amorphous SiO2 with 4.1 OH per nm², reaction [C7H17NO2Si]H* + Ru(EtCp)2 → [C7H17NO2Si]Ru(EtCp)* + EtCpH (Ru(EtCp)2 = bis(ethylcyclopentadienyl)ruthenium) at a full inhibitor layer of (3-aminopropyl)triethoxysilane (bound by APTES + H* → SiC7H18NO2* + C2H6O; 1.4 per nm²), 1.45 nm² cell, gas at 10 Pa by transition-state theory on ωB97M-V//r²SCAN+rVV10 (remark: not checked against measurements; an unconfirmed saddle; one patch of a glass that a learned potential made; the slab has a lower form; with estimated vibrations) -> log10 of the first-order rate constant for reaction of the adsorbed species, in s⁻¹, at 250 °C -19.1